DFT results

r²SCAN gives antiperovskite CInTi3 (DFT-r2SCAN optimised crystal structure) a ρλ at constant λ of 16.6 ×10⁻¹⁶ Ω m².
r²SCAN+rVV10 gives RuCpEt(CO)2 adsorbed on Mo(110), with half a layer of O in threefold hollows (2×1) (molecularly adsorbed at 0.89 per nm²) (remark: not checked against measurements) an E_ads (negative for stable adsorption) of -1.51 eV.
RPBE gives a single ruthenium adatom at the Zn-substituted A step (square microfacet) of Ru(0001), Zn in every third edge site (remark: the adatom is metastable, as it's lower once it enters or rearranges the surface; the added element's arrangement is assumed) a relative energy of the lower-edge step site (terrace = 0) of -0.954 eV.
r²SCAN+rVV10 gives a regular Ge-Ge bond near the interface of nitrided GeO2 on Ge(001) (1.1 Å into the Ge from interface 2, total charge 0, reaction: among the atoms of Ge-Ge + H2O, a step that breaks Ge-Ge and O-H and forms Ge-H and Ge-H) (remark: one path at one site in one model; not checked against measurements) an energy change of the reaction (products minus reactants) of 0.92 eV.